The (11-20) surface of BaPtSb (space group P-6m2) (11.5 Å film) was studied in PBE, where its DOS within ~0.2 eV of E<sub>F</sub> equals 0.676 states/eV per atom.

Within SevenNet-0 (machine-learned potential), FePb<sub>2</sub>PdSn<sub>2</sub> (space group C2, no. 5) is found to have an atomic volume of 22 Å3/atom.